According to rev-vdW-DF2//r²SCAN+rVV10, the etch step (*O)SiF3 + HCl(g) → *OH + SiClF3(g) (HCl breaking the last Si-O back bond; once the site has reacted with 2 HF) on α-cristobalite SiO2(101) with 4.9 single silanols per nm² (1.63 nm² cell) (remark: r2SCAN+rVV10 missed its lab check on barriers) has an intrinsic barrier from the adsorbed state of 1.36 eV, an energy of the transition state relative to the isolated reactants of 0.90 eV and a reverse activation barrier relative to the adsorbed products of 0.79 eV. At the ωB97M-V/SMD//B3LYP-D4 with no outer waters level, the aqueous conversion of [WO2(C2H4NO2)(OH)(H2O)] (distorted octahedral, singlet, ligand bound by 1 amine N and 1 carboxyl O) to [WO2(C2H5NO2)(OH)2] (trigonal bipyramidal, singlet, ligand bound by 1 carboxyl O, protonated at amine N) (balanced by liquid water; ligand, in any protonation state: glycinate) (remark: not checked against measurements) shows a standard free energy change ΔG° at 25 °C of 1.5 kJ/mol. At the r²SCAN-D4/SMD//B3LYP-D4 level, the aqueous cleavage of the Si-O bond of SiF3-OSi(CH3)3 (a cluster model of a silylated oxide or low-k film) by water (helped by H3PO4) (3 additional explicit water molecules, 1 M etchant, associative mechanism) (remark: this method missed its lab check) shows a Gibbs free energy barrier at 25 °C (largest rise from the reactants or any preceding minimum) of 53.3 kJ/mol and a log10(k_Eyring/s⁻¹) per bond at 25 °C with 1 mol/L etchant of 3.5. According to rev-vdW-DF2, adsorbed CH2C(OH)CHCO on Ru(0001) (remark: this method missed its lab check) has an adsorption energy ΔE_ads (exothermic negative) of -3.54 eV and a formation energy taking CH4(g), H2O(g) and H2(g) as reference states of 3.49 eV. At the LDA on r²SCAN geometries level, the hexagonal stacking band of 4 layers on (111) in ZnSe (zinc selenide) [F-43m] (two-interface total) (remark: not checked against measurements) shows a fault energy per unit area of 46.7 mJ/m². According to HSE06, Pt_{i} in corundum (alumina) (lowest-energy configuration for each charge state) (remark: not checked against measurements) has a relaxation volume in charge state 0 of 24.7 Å³, a rate of change of formation energy with (001) in-plane biaxial tensile strain at charge 0 of -498 meV/%, a lowest slope of formation energy vs. tensile strain among defect orientations, uniaxial stress along [100], charge 0 of -190 meV/% and a dE_f/dε for uniaxial stress ∥ [100] (ε > 0 in tension, q = 0, max. over orientations) of -165 meV/%. At the r²SCAN+rVV10//rev-vdW-DF2 level, Al(N(CH3)2)2Cl adsorbed on Al/Rh-terminated RhAl(110) (remark: the same calculation in rev-vdW-DF2 missed its lab check) shows an adsorption energy ΔE_ads (exothermic negative) of -2.94 eV and a reaction energy of formation from solid aluminum and the gases CH4, NH3, HCl and H2 of -0.30 eV. At the LDA on rescaled PBEsol geometries level, the (375) face of CoSi2 (cobalt disilicide) (structure: fluorite (C1), reconstruction: none, vicinal to: (111), terrace termination: full Si-Co-Si layer, edge termination: lowest in PBEsol energy at mid-range μ, least coordinated atom: Si (CN 5), Si surplus over bulk and terraces: 1 per period) (remark: not checked against measurements) shows a vacuum work function of 5.11 eV.